Computed values

[harmonic transition-state theory on RPBE//rev-vdW-DF2] CH2CHCH2* dissociating to CH2CHCH* + H* on Al/Cu-terminated θ-CuAl2(101): log10 k_b (s⁻¹ per site, unit coverages) at 300 °C = 4.7
[harmonic transition-state theory on r2SCAN+rVV10//rev-vdW-DF2] MoO2I* → MoOI* + O* on Mo(111) (remark: the same calculation in rev-vdW-DF2 missed its lab check on barriers): log10 k_b (s⁻¹ per site, unit coverages) at 300 °C = 7.1
[harmonic transition-state theory on rev-vdW-DF2] Rh(100) surface reaction between an adsorbed hfac ligand and H2O* that produces H(hfac)* and OH*, Hhfac: hexafluoroacetylacetone (enol), hfac: hexafluoroacetylacetonate (remark: this method missed its lab check on barriers): log10 k_b (s⁻¹ per site, unit coverages) at 300 °C = 10.0
[harmonic transition-state theory on RPBE//rev-vdW-DF2] the reaction CHC* → CH* + C* on Al/Co-terminated CoAl(110): log10 k_b (s⁻¹ per site, unit coverages) at 300 °C = -1.6
[harmonic transition-state theory on rev-vdW-DF2] reaction MoCp2* → Mo(Cp)* + (Cp)* on Si-terminated hexagonal MoSi2(10-11) (remark: this method missed its lab check on barriers): log10 k_b (s⁻¹ per site, unit coverages) at 300 °C = 2.1
[harmonic transition-state theory on RPBE//rev-vdW-DF2] dissociation step *Ru(PF2)(PF3)2 → *Ru(PF3)2 + *PF2 on the (0001) facet of Ru (remark: a ligand is bound by another atom than usual): log10 k_b (s⁻¹ per site, unit coverages) at 300 °C = 9.0